Calculated properties

Crystal  Symmetry  Theory  Result
Ba₂(O₂)F₂  #109  DFT (r2SCAN)  volume 18.3 Å³/atom
CoRhTe₂I₂  #8  hybrid DFT (HSE06)  computed band gap 1.03 eV
MnPtAu  Imm2  DFT (PBE)  energy of formation -0.21 eV/atom
lanthanum oxide iodide  #129  r2SCAN+rVV10  density 5.94 g/cm³; energy above competing phases -183 meV/atom; cohesive energy 5.95 eV/atom